First-principles data

PBE gives a neutral Na self-interstitial (Na(i)) in MgNa6O4 (P6_3mc, #186) (supercell of 44 atoms) a greatest distance moved by any host atom of 0.519 angstrom.
PBE gives a neutral Hf self-interstitial (Hf(i)) in monoclinic HfO2 (supercell of 24 atoms) a greatest distance moved by any host atom of 0.275 angstrom.
PBEsol gives a neutral Ni self-interstitial (Ni(i)) in NiCs2O2 (I4/mmm, #139) (supercell of 25 atoms) a greatest distance moved by any host atom of 0.820 angstrom.
PBE gives a neutral Si self-interstitial (Si(i)) in GeSi9 (Cm, #8) (supercell of 30 atoms) a greatest distance moved by any host atom of 0.205 angstrom.
PBEsol gives neutral O in an interstitial position (O(i)) in Co2NiSi6 (P-3m1, #164) (supercell of 36 atoms) a greatest distance moved by any host atom of 0.359 angstrom.
LDA predicts that a neutral C self-interstitial (C(i)) in W2NbC2N (P3m1, #156) (supercell of 24 atoms) (remark: doubtful: the result may have an error that comes from the set-up or the analysis) has a greatest distance moved by any host atom of 1.607 angstrom.
r2SCAN gives neutral Cu in an interstitial position (Cu(i)) in GeSi2O6 (C2, #5) (supercell of 36 atoms) a greatest distance moved by any host atom of 0.719 angstrom.
PBE gives neutral H in an interstitial position (H(i)) in Si7Ge6Sn (Cm, #8) (supercell of 42 atoms) a greatest distance moved by any host atom of 0.534 angstrom.
r2SCAN predicts that neutral Li in an interstitial position (Li(i)) in Si (supercell of 54 atoms) has a greatest distance moved by any host atom of 0.076 angstrom.
r2SCAN gives a neutral Se self-interstitial (Se(i)) in NaCl-type YSe (supercell of 32 atoms) a greatest distance moved by any host atom of 0.452 angstrom.
PBEsol predicts that a neutral K interstitial in K2NiF4 (I4/mmm) (28-atom cell) has a greatest distance moved by any host atom of 0.435 angstrom.
PBEsol gives neutral H in an interstitial position (H(i)) in WN (P6_3/mmc, #194) (supercell of 36 atoms) a greatest distance moved by any host atom of 0.082 angstrom.
PBEsol predicts that a neutral N interstitial in Sn3Ge3N8 (R-3m) (28-atom cell) has a greatest distance moved by any host atom of 0.659 angstrom.
PBE predicts that a neutral N self-interstitial (N(i)) in RuWN2 (P3m1, #156) (supercell of 32 atoms) has a greatest distance moved by any host atom of 0.502 angstrom.
PBEsol predicts that the neutral O vacancy (VO) (next to 1 Cu) in ScGaCu2O4 (P-3m1, #164) (supercell of 32 atoms) has a greatest distance moved by any host atom of 0.333 angstrom.
PBEsol predicts that a neutral Li interstitial in Sc2BiO4Cl (P4/mmm) (32-atom cell) has a greatest distance moved by any host atom of 0.494 angstrom.